DFT results

crystal & symmetry & functional & result \\
\hline
In2Mg2S5 & P-3m1 & r2SCAN+rVV10 & computed minimum direct band gap 1.64 eV \\
Zn3MoO6 & P31m & DFT (r2SCAN) & net magnetic moment μ 0.00 μ_B/atom \\